Calculated properties

When the (110) surface of zinc-blende InSb [F-43m] (9.4 Å film) is calculated with DFT-PBE, the valence band maximum below the vacuum level is 4.6 eV. Experimentally, the (110) surface of InSb (F-43m) has an ionisation energy of 4.84 eV (single crystal, (110) face, 1x1 surface).
When a 2D sheet of α-Sb2Te3 (3-layer-thick film) is calculated with DFT-r2SCAN, the calculated smallest direct gap is 0.486 eV.